DFT results

With DFT-PBEsol, we obtain for Heusler AuAgZn2 a bulk modulus B of 130 GPa.

With EAM (force field), we obtain for Ni in Fm-3m a bulk modulus B of 187 GPa. As measured, it has a bulk modulus of 177 GPa (polycrystal, 293 K, soft).

With PET-OMat-S (machine-learned potential), we obtain for MgLi2Sn in Fm-3m a formation energy per atom of -0.34 eV/atom.

With DFT-PBEsol, we obtain for Ta2WC3 in P-3m1 an atomic volume of 10.7 Å3/atom.

With hybrid DFT (HSE06), we obtain for In7AlAs8 in Pmm2 (+3% (001) biaxial strain) a calculated smallest direct gap of 0.326 eV.

With B3LYP, we obtain for 2H-ScCuO2 (+2.4% (10-10) biaxial strain, out-of-plane dimension fixed) a calculated energy band gap of 4.07 eV. In the lab, unstrained ScCuO2 (phase not stated) shows a band gap of 3.5 eV.

Calculations on CoAuAl in P3m1 with DFT-PBEsol yield a calculated density of 11.09 g cm⁻³, a mean nearest-neighbour distance of 2.511 Å, an a of 2.815 Å, a c of 6.174 Å and an average Au-site bond length (12 nearest neighbors) of 2.775 Å.

With mBJ, we obtain for Sc3In3AlN7 in Cm (+2% (001) biaxial strain) a conduction-band effective mass of 0.65 m₀.